Computed values

[r2SCAN+rVV10] α-cristobalite SiO2(101) with 4.9 single silanols per nm², etch step (*O)3Si(OH) + H2O(g) → (*O)2Si(OH)2 + *OH (H2O breaking the Si-O back bond), 1.63 nm² cell: Bader charge of the reacting Si at the TS = 3.34 e, Bader charge of the reacting H at the TS = 0.65 e